According to r²SCAN+rVV10, ordered MgBe₃Te₃.₅Se₀.₅ [P4̄m2] has a shear modulus μ of 32 GPa and an E-modulus of 80 GPa.

At the r2SCAN level, Ca5Al2Si2N8 [Pbcn] shows a shear modulus μ of 82 GPa and an E-modulus of 206 GPa.

According to r2SCAN, La₃Zn₃HfTaO₁₂ [Ia3̄] has a shear modulus μ of 70 GPa and an E-modulus of 182 GPa.

According to r²SCAN+rVV10, NaNdCoSi [P4/nmm] has a shear modulus μ of 21 GPa and an E-modulus of 48 GPa.

At the r²SCAN+U level, NaCuO₂ [Cmcm] shows a shear modulus μ of 26 GPa and an E-modulus of 68 GPa.

According to r²SCAN+rVV10, D022 VAl3 [I4/mmm] has a shear modulus μ of 112 GPa and an E-modulus of 263 GPa.

At the r²SCAN+U level, T′-La₂CuO₄ shows a shear modulus μ of 66 GPa and an E-modulus of 170 GPa. When La2CuO4 (Cmce) is measured, the shear modulus is 63 GPa (ceramic, corrected to zero porosity) and the Young's modulus is 152 GPa (ceramic, corrected to zero porosity).

According to r2SCAN, Ba₂OTe [P4/nmm] has a shear modulus μ of 17 GPa and an E-modulus of 44 GPa.

According to r2SCAN, Mn₂Fe₃Zn [P4/mmm] has a shear modulus μ of 56 GPa and an E-modulus of 144 GPa.

According to r2SCAN, norbergite-type Al₃BO₆ has a shear modulus μ of 149 GPa and an E-modulus of 368 GPa.

According to r2SCAN, ordered Cd₀.₁₂₅Zn₀.₈₇₅P₂ [C2] has a shear modulus μ of 45 GPa and an E-modulus of 112 GPa.

At the r2SCAN level, Ag₃BiRu₂(SO₄)₆ [P1̄] shows a shear modulus μ of 20 GPa and an E-modulus of 52 GPa.